We ran r2SCAN+rVV10 on C11H10Br2N4 [C2/c] and found that its ⟨q_Bader⟩(C) is 0.35 e, its ⟨q_Bader⟩(H) is 0.15 e, its ⟨q_Bader⟩(N) is -1.31 e and its ⟨q_Bader⟩(Br) is -0.08 e.
We ran r2SCAN+rVV10 on Bi2SbAs [R3m] and found that its ⟨q_Bader⟩(Bi) is 0.37 e, its ⟨q_Bader⟩(Sb) is -0.22 e and its ⟨q_Bader⟩(As) is -0.52 e.
When KSmS2 [R-3m] is calculated with r2SCAN+rVV10, the ⟨q_Bader⟩(K) is 0.80 e, the ⟨q_Bader⟩(Sm) is 1.95 e and the ⟨q_Bader⟩(S) is -1.38 e.
When Cr5N6 [P6_3/mcm] is calculated with DFT (r2SCAN), the ⟨q_Bader⟩(Cr) is 1.60 e and the ⟨q_Bader⟩(N) is -1.33 e.
We ran DFT (r2SCAN) on Y3Al [Pm-3m] and found that its ⟨q_Bader⟩(Y) is 0.78 e and its ⟨q_Bader⟩(Al) is -2.26 e.
When HoAl3C3 [P6_3/mmc] is calculated with DFT (r2SCAN), the ⟨q_Bader⟩(Ho) is 1.76 e, the ⟨q_Bader⟩(Al) is 2.34 e and the ⟨q_Bader⟩(C) is -2.93 e.
We ran DFT (r2SCAN) on RhGa5 [Cmcm] and found that its ⟨q_Bader⟩(Rh) is -0.99 e and its ⟨q_Bader⟩(Ga) is 0.20 e.
When SrIn5 [P6/mmm] is calculated with DFT (r2SCAN), the ⟨q_Bader⟩(Sr) is 1.34 e and the ⟨q_Bader⟩(In) is -0.27 e.
We ran DFT (r2SCAN) on MnPtCuZn [F-43m] and found that its ⟨q_Bader⟩(Mn) is 0.83 e, its ⟨q_Bader⟩(Pt) is -1.13 e, its ⟨q_Bader⟩(Cu) is 0.01 e and its ⟨q_Bader⟩(Zn) is 0.30 e.
We ran DFT (r2SCAN) on Ca2Pd5Cu2Ag [P4/mbm] and found that its ⟨q_Bader⟩(Ca) is 1.39 e, its ⟨q_Bader⟩(Pd) is -0.52 e, its ⟨q_Bader⟩(Cu) is -0.06 e and its ⟨q_Bader⟩(Ag) is -0.07 e.
When CsH2PO2 (cesium hypophosphite) [Pnma] is calculated with DFT (r2SCAN), the ⟨q_Bader⟩(Cs) is 0.90 e, the ⟨q_Bader⟩(H) is -0.60 e, the ⟨q_Bader⟩(P) is 3.43 e and the ⟨q_Bader⟩(O) is -1.56 e.
When Zr3SnO4F6 [Fm-3m] is calculated with DFT (r2SCAN), the ⟨q_Bader⟩(Zr) is 2.78 e, the ⟨q_Bader⟩(Sn) is 1.62 e, the ⟨q_Bader⟩(O) is -1.31 e and the ⟨q_Bader⟩(F) is -0.78 e.
We ran DFT (r2SCAN) on LaNbGe [P4/nmm] and found that its ⟨q_Bader⟩(La) is 1.14 e, its ⟨q_Bader⟩(Nb) is 0.49 e and its ⟨q_Bader⟩(Ge) is -1.62 e.
When C10H8Cl4O6Pb [C2/c] is calculated with r2SCAN+rVV10, the ⟨q_Bader⟩(Pb) is 1.54 e, the ⟨q_Bader⟩(H) is 0.18 e, the ⟨q_Bader⟩(C) is 0.52 e, the ⟨q_Bader⟩(O) is -1.23 e and the ⟨q_Bader⟩(Cl) is -0.19 e.
We ran DFT (r2SCAN) on Na2Ca3PuS6 [C2/m] and found that its ⟨q_Bader⟩(Na) is 0.86 e, its ⟨q_Bader⟩(Ca) is 1.52 e, its ⟨q_Bader⟩(Pu) is 2.01 e and its ⟨q_Bader⟩(S) is -1.38 e.
We ran DFT (r2SCAN) on K2Mg(H2P2O7)2·2H2O [P-1] and found that its ⟨q_Bader⟩(K) is 0.91 e, its ⟨q_Bader⟩(Mg) is 1.78 e, its ⟨q_Bader⟩(H) is 0.65 e, its ⟨q_Bader⟩(P) is 3.87 e and its ⟨q_Bader⟩(O) is -1.52 e.
We ran r2SCAN+rVV10 on AgCd2GaSe4 [Pm] and found that its ⟨q_Bader⟩(Ag) is 0.31 e, its ⟨q_Bader⟩(Cd) is 0.80 e, its ⟨q_Bader⟩(Ga) is 1.07 e and its ⟨q_Bader⟩(Se) is -0.75 e.
We ran DFT (r2SCAN) on Co8NiSi4B2 [I-42m] and found that its ⟨q_Bader⟩(Co) is -0.11 e, its ⟨q_Bader⟩(Ni) is -0.46 e, its ⟨q_Bader⟩(Si) is 0.49 e and its ⟨q_Bader⟩(B) is -0.29 e.
When CaYIn [P3m1] is calculated with DFT (r2SCAN), the ⟨q_Bader⟩(Ca) is 1.24 e, the ⟨q_Bader⟩(Y) is 1.28 e and the ⟨q_Bader⟩(In) is -2.52 e.
We ran DFT (r2SCAN) on Cu3Mg2SbO6 [R-3c] and found that its ⟨q_Bader⟩(Cu) is 0.58 e, its ⟨q_Bader⟩(Mg) is 1.76 e, its ⟨q_Bader⟩(Sb) is 3.01 e and its ⟨q_Bader⟩(O) is -1.38 e.
When LiSr6Ru2O12 [C2/m] is calculated with DFT (r2SCAN), the ⟨q_Bader⟩(Li) is 0.90 e, the ⟨q_Bader⟩(Sr) is 1.60 e, the ⟨q_Bader⟩(Ru) is 2.11 e and the ⟨q_Bader⟩(O) is -1.23 e.
We ran DFT (r2SCAN) on Zr5Au4Al [P4/mmm] and found that its ⟨q_Bader⟩(Zr) is 1.26 e, its ⟨q_Bader⟩(Au) is -1.37 e and its ⟨q_Bader⟩(Al) is -0.83 e.
We ran r2SCAN+rVV10 on Ba2NbS4 [I4/mmm] and found that its ⟨q_Bader⟩(Ba) is 1.50 e, its ⟨q_Bader⟩(Nb) is 1.91 e and its ⟨q_Bader⟩(S) is -1.23 e.
We ran DFT (r2SCAN) on CaMgGa2Al2 [P-3m1] and found that its ⟨q_Bader⟩(Ca) is 1.33 e, its ⟨q_Bader⟩(Mg) is 1.52 e, its ⟨q_Bader⟩(Ga) is -1.86 e and its ⟨q_Bader⟩(Al) is 0.43 e.
When BaAu3Ge [P4/nmm] is calculated with DFT (r2SCAN), the ⟨q_Bader⟩(Ba) is 1.39 e, the ⟨q_Bader⟩(Au) is -0.54 e and the ⟨q_Bader⟩(Ge) is 0.23 e.
When NaPb2ScO6 [R3] is calculated with DFT (r2SCAN), the ⟨q_Bader⟩(Na) is 0.88 e, the ⟨q_Bader⟩(Pb) is 2.11 e, the ⟨q_Bader⟩(Sc) is 2.11 e and the ⟨q_Bader⟩(O) is -1.20 e.
We ran DFT (r2SCAN) on half-Heusler MgCuSb and found that its ⟨q_Bader⟩(Mg) is 1.62 e, its ⟨q_Bader⟩(Cu) is -0.66 e and its ⟨q_Bader⟩(Sb) is -0.96 e.
We ran DFT (r2SCAN) on Fe4SnAs12 [Im-3] and found that its ⟨q_Bader⟩(Fe) is 0.38 e, its ⟨q_Bader⟩(Sn) is 0.77 e and its ⟨q_Bader⟩(As) is -0.19 e.
When Y2PtAu [P2_1/m] is calculated with DFT (r2SCAN), the ⟨q_Bader⟩(Y) is 1.74 e, the ⟨q_Bader⟩(Pt) is -1.92 e and the ⟨q_Bader⟩(Au) is -1.57 e.
We ran DFT (r2SCAN) on Cu7Ag [C2/m] and found that its ⟨q_Bader⟩(Cu) is 0.02 e and its ⟨q_Bader⟩(Ag) is -0.13 e.
We ran r2SCAN+rVV10 on C10H8N2S2 [C222_1] and found that its ⟨q_Bader⟩(C) is 0.18 e, its ⟨q_Bader⟩(H) is 0.08 e, its ⟨q_Bader⟩(N) is -1.29 e and its ⟨q_Bader⟩(S) is 0.07 e.
When CaLaGaO4 [Pnma] is calculated with DFT (r2SCAN), the ⟨q_Bader⟩(Ca) is 1.58 e, the ⟨q_Bader⟩(La) is 2.19 e, the ⟨q_Bader⟩(Ga) is 1.85 e and the ⟨q_Bader⟩(O) is -1.40 e.